formula  symmetry  case  functional  remark  result
Mo3Al  #223  vacancy-mediated Au diffusion, Mo-site substitutional–vacancy pair, vacancy also on the Mo site  r2SCAN  -  net Bader charge of the Au atom in the transition state -1.57 e; transition-state gold magnetic moment 0 μB; V_rel (saddle point) 2.0 Å^3; d_min(Au-Mo) at the TS 2.63 Å; d_min(Au-Al) at the TS 2.63 Å
Ta4N3  #139  Au incorporated on the Ta sublattice (Au_Ta), ordered-vacancy NaCl-type structure, most stable of the symmetry-inequivalent sites  r2SCAN  -  Bader charge on Au -0.41 e; Au site moment, m(Au) 0 μB; relaxation volume 5.2 Å^3; shortest Au-N interatomic distance 2.46 Å; shortest Au-Ta interatomic distance 2.66 Å
interstitial Au atom in organosilicate glass (SiCOH) with a single methyl group per Si  -  q = +2, average of the lowest-energy sites of the cells  r2SCAN  the glass is a bond-switching model  Bader charge on the Au atom 0.56 e; M_tot 1 μB
Nb4N3  I4/mmm  Au migration by the vacancy mechanism, on Nb's site, paired with a vacancy of Nb  r2SCAN  -  gold Bader net charge in the minimum-energy state -0.48 e; magnetic moment of Au in the lowest-energy state 0 μB; defect relaxation volume in the ground state 2.2 Å^3; closest Au-N contact in the lowest-energy structure 2.54 Å; closest Au-Nb contact in the lowest-energy structure 2.65 Å
Ti2AlN  P6_3/mmc  gold substituting for nitrogen  r2SCAN  -  Bader charge on Au -1.96 e; Au site moment, m(Au) 0 μB; relaxation volume 26.1 Å^3; shortest Au-Ti interatomic distance 2.28 Å; shortest Au-Al interatomic distance 2.93 Å
TaB2  #191  Au incorporated on the B sublattice (Au_B)  r2SCAN  -  Bader charge on Au -1.55 e; Au site moment, m(Au) 0 μB; relaxation volume 18.0 Å^3; shortest Au-B interatomic distance 2.04 Å; shortest Au-Ta interatomic distance 2.63 Å